Simulation summary

Compound & Case & Functional & Remark & Standard deviation of the site-dependent formation energy for the charge state q = +1 [eV] & Site-to-site spread (1σ) in the formation energy of the -1 state with only the hydride counted for the -1 state [eV] \\
\hline
interstitial H in amorphous InGaZnO4 (cooled at 270 K/ps) & Fermi level at the conduction band minimum, against ½H2 & DFT-r2SCAN & a learned potential made the glass; not checked against measurements & 0.23 & 0.34 \\